Calculated properties

formula & space group & case & method & remark & energy relative to the P-43m order [meV/atom] \\
\hline
NaAg$_3$HfS$_4$ & Imm2 & - & r²SCAN & - & 46.32 \\
ordered Hg$_{0.75}$Zn$_{0.25}$S & Amm2 & Ima2 configuration & r²SCAN & - & 12.58 \\
Au3NbTe4 & Ima2 & - & vdW-DF2 & doubtful: it includes the strain energy of another functional's geometry & 106.6 \\